Computed values

Y$_{2}$Sb [Pnma, orthorhombic]
functional: r2SCAN
average DOS within approximately ±0.4 eV of the Fermi level: 0.953 states/eV per atom

ordered CaZn$_{2}$Ga$_{1.5}$Al$_{0.5}$ [P$\bar{4}$m2, tetragonal]
functional: PBEsol
average DOS within approximately ±0.4 eV of the Fermi level: 0.337 states/eV per atom

V$_{2}$Nb [P6$_{3}$/mmc, hexagonal]
functional: HSE06
average DOS within approximately ±0.4 eV of the Fermi level: 0.711 states/eV per atom

SnTi$_{4}$C$_{2}$P [P$\bar{6}$m2, hexagonal], W atom occupying a Ti lattice site (site 2 of 2), substitution level 1/16
functional: HSE06
average DOS within approximately ±0.4 eV of the Fermi level: 0.267 states/eV per atom

Ir$_{2}$La$_{3}$ [R$\bar{3}$, rhombohedral]
functional: HSE12s
average DOS within approximately ±0.4 eV of the Fermi level: 0.671 states/eV per atom

CoRuTiGe [F$\bar{4}$3m, cubic], neutral Ru vacancy, 32-atom supercell
functional: r2SCAN
average DOS within approximately ±0.4 eV of the Fermi level: 0.400 states/eV per atom
electron spin polarization in an energy window around E$_{F}$: 81.44 %
M$_{tot}$ per cell: 6.007 μB
largest atomic spin magnetic moment: 1.202 μB

ordered Hf$_{1.5}$Zr$_{1.5}$CN$_{2}$ [P3m1, trigonal]
functional: HSE06
average DOS within approximately ±0.4 eV of the Fermi level: 0.218 states/eV per atom

GaCuPdHf [F$\bar{4}$3m, cubic], Mo atom occupying a Hf lattice site, substitution level 1/8
functional: r2SCAN
average DOS within approximately ±0.4 eV of the Fermi level: 0.307 states/eV per atom

Ag$_{14}$PdPt [Amm2, orthorhombic]
functional: HSE03
average DOS within approximately ±0.4 eV of the Fermi level: 0.267 states/eV per atom

Sn2AsTe [P-3m1], Se substituting for Te (site 2 of 2), 1 in 9
functional: HSE06
average DOS within approximately ±0.4 eV of the Fermi level: 0.389 states/eV per atom

Zr5BSn3 [P63/mcm], neutral Zr vacancy (17-fold site), 36-atom cell
functional: HSE06
average DOS within approximately ±0.4 eV of the Fermi level: 0.512 states/eV per atom

TiPtSi2 [Pmn21], Ga substituting for Si (next to 4 Pt, 3 Si and 3 Ti), 1 in 16
functional: PBEsol
average DOS within approximately ±0.4 eV of the Fermi level: 0.474 states/eV per atom

PbCoIrO$_{6}$ [P312, trigonal], neutral O vacancy, 27-atom supercell
functional: LDA
average DOS within approximately ±0.4 eV of the Fermi level: 0.719 states/eV per atom
electron spin polarization in an energy window around E$_{F}$: -2.79 %
largest atomic spin magnetic moment: 0.352 μB

Ni$_{3}$Pd$_{2}$ [Pm, monoclinic]
functional: AM05
average DOS within approximately ±0.4 eV of the Fermi level: 1.542 states/eV per atom
electron spin polarization in an energy window around E$_{F}$: -61.72 %
largest atomic spin magnetic moment: 0.764 μB

Ru$_{6}$ScP$_{4}$ [P$\bar{6}$m2, hexagonal], neutral Ru antisite on the P site (6-fold site), 33-atom supercell
functional: HSE12s
average DOS within approximately ±0.4 eV of the Fermi level: 0.318 states/eV per atom

ordered PtS$_{0.25}$Se$_{0.5}$Te$_{1.25}$ [P3m1, trigonal], neutral Pt vacancy (site 2 of 4), 36-atom supercell
functional: LDA
remark: doubtful: the average over energy may be far from the value at the Fermi level itself, and can even change the other way
average DOS within approximately ±0.4 eV of the Fermi level: 0.377 states/eV per atom